DFT results

DFT (r2SCAN) run on ordered Ge₀.₇₅Sn₀.₂₅ (110) surface (C2/m, monoclinic), slab thickness 4.0 Å, H-passivated (remark: doubtful: it includes the strain energy of another functional's geometry) finished: surface formation energy with respect to the bulk and H₂ molecules = 0.396 J/m^2
DFT (PBE) run on ordered Si₀.₅Ge₀.₅ (11-20) surface (R-3m, rhombohedral), slab thickness 9.9 Å, H-passivated finished: surface formation energy with respect to the bulk and H₂ molecules = 0.240 J/m^2
DFT (LDA) run on BC8 Si (110) surface, slab thickness 7.1 Å, H-passivated (remark: doubtful: it includes the strain energy of another functional's geometry) finished: surface formation energy with respect to the bulk and H₂ molecules = -0.076 J/m^2
WC run on 3C-SiC (110) surface (F-43m, cubic), slab thickness 10.8 Å, H-passivated (remark: doubtful: it includes the strain energy of another functional's geometry) finished: surface formation energy with respect to the bulk and H₂ molecules = -0.088 J/m^2
DFT (PBEsol) run on Sn2GeSi (R3m), (11-20) surface, 6.4 Å film, hydrogen-capped finished: surface formation energy with respect to the bulk and H₂ molecules = 0.179 J/m^2
SevenNet-0 (machine-learned potential) run on Ge (110) surface (Ia-3, cubic), slab thickness 10.0 Å, H-passivated finished: surface formation energy with respect to the bulk and H₂ molecules = 0.106 J/m^2
r2SCAN+D3(BJ) run on SnGe (P63mc), (10-10) surface, 11.2 Å film, hydrogen-capped (remark: doubtful: it includes the strain energy of another functional's geometry) finished: surface formation energy with respect to the bulk and H₂ molecules = 0.468 J/m^2
DFT (r2SCAN) run on diamond cubic Sn (110) surface, slab thickness 9.4 Å, H-passivated (remark: doubtful: it includes the strain energy of another functional's geometry) finished: surface formation energy with respect to the bulk and H₂ molecules = 0.485 J/m^2
revPBE run on ordered Ge₀.₇₅Si₀.₂₅ (11-20) surface (P3m1, trigonal), slab thickness 6.0 Å, H-passivated (remark: doubtful: it includes the strain energy of another functional's geometry) finished: surface formation energy with respect to the bulk and H₂ molecules = 0.178 J/m^2
PBE+D3(BJ) run on lonsdaleite (C) (P63/mmc), (10-10) surface, 4.3 Å film, hydrogen-capped finished: surface formation energy with respect to the bulk and H₂ molecules = -0.480 J/m^2
DFT (r2SCAN) run on SnSi₂Ge₃ (010) surface (Imm2, orthorhombic), slab thickness 6.1 Å, H-passivated finished: surface formation energy with respect to the bulk and H₂ molecules = 0.234 J/m^2
SevenNet-0 (machine-learned potential) run on ordered Sn₀.₂₅Si₀.₇₅ (11-20) surface (P3m1, trigonal), slab thickness 4.0 Å, H-passivated finished: surface formation energy with respect to the bulk and H₂ molecules = 0.049 J/m^2